Simulation summary

orthorhombic Cu2MnGeS4 (Pmn21, no. 31) by r2SCAN → bulk modulus B 77 GPa
K2AgCeCl8 (P-1) by r2SCAN+rVV10 → potassium electric field gradient (V_zz) 0.94 ×10²¹ V/m², η_Q(K) 0.28, K quadrupolar coupling constant C_Q (absolute value) 1.36 MHz, frequency of the uppermost K NQR line 0.691 MHz, silver electric field gradient (V_zz) 4.37 ×10²¹ V/m², η_Q(Ag) 0.52
Ti3Ta2B6 (Cmmm) by r2SCAN → average Bader volume per Ti atom 8.9 Å³, average Bader volume per Ta atom 13.9 Å³, average Bader volume per B atom 9.7 Å³
monoclinic Pd(SO4)2 (C2/m, no. 12) by r2SCAN+rVV10 → bandgap pressure coefficient α_P 7.5 meV/GPa, theoretical dE_g/d ln V -0.12 eV, theoretical slope of the minimum direct gap vs. ln(V/V_0) 0.56 eV, modulus of hydrostatic compression 16.5 GPa
cubic HfNiCuAl (F-43m, no. 216) by r2SCAN → ΔE_f -0.5 eV atom⁻¹
monoclinic Ca2AgAu (P21/m, no. 11) by r2SCAN → theoretical energy gap 0.0 eV
orthorhombic Mg2MnGaN4 (Pmn21, no. 31) by r2SCAN shifted to the HSE06 gap → theoretical E_onset − E_g 0.31 eV, absorption threshold for vertical transitions at α = 10 μm⁻¹ 2.61 eV, direct contribution to the absorption coefficient at 589 nm 7.5 per μm, limiting efficiency of a 0.5-micrometre-thick solar cell based on the direct absorption spectrum 20.0 %
Hf6CuBi2 (P-62m) by r2SCAN → DOS(E_F) 0.63 per eV per atom
triclinic C7H3OClF2 (P-1, no. 2) by r2SCAN+rVV10 → per-atom electron population of the occupied Cl(3p) states 5.1, occupied Cl 3p band centre relative to the VBM -2.34 eV, per-atom electron population of the occupied F(2p) states 5.2, occupied F 2p band centre relative to the VBM -5.81 eV
orthorhombic Mo2Ir5Pd (Amm2, no. 38) by r2SCAN → volume per atom 14 Å³/atom
monoclinic BaAg2SiTe2Se2 (C2, no. 5) by r2SCAN+rVV10 shifted to the HSE06 gap → zero-frequency electronic refractive index 2.74, ion-clamped dielectric constant 7.52, refractive index n (λ = 589 nm) 3.06, Δn(λ → ∞) 0.223, birefringence at a wavelength of 589 nm 0.324, absorption threshold for vertical transitions at α = 1 μm⁻¹ 2.00 eV
tetragonal Zr5NbRu4 (P4/mmm, no. 123) by r2SCAN → average QTAIM charge of Zr 1.40 e, average QTAIM charge of Nb -0.67 e, average QTAIM charge of Ru -1.58 e
tetragonal Na4UTe5 (I4/m, no. 87) by r2SCAN+rVV10 → NN U–Te separation 2.95 Å, NN Na–Te separation 3.13 Å
triclinic C18H9BBrF2N3 (P-1, no. 2) by r2SCAN+rVV10 → convex hull distance ΔE_hull 266 meV per atom, cohesive energy of the solid 5.62 eV atom⁻¹, density ρ 1.86 g cm⁻³
tetragonal SrLa2Si2 (P4/mbm, no. 127) by r2SCAN → Re(ε) at 633 nm 1.7, Im(ε) at 633 nm 19
triclinic TlCd2MnBr8 (P-1, no. 2) by r2SCAN+U+rVV10 → convex hull distance ΔE_hull 122 meV per atom, density ρ 5.07 g cm⁻³, E_form (SOC) -0.880 eV atom⁻¹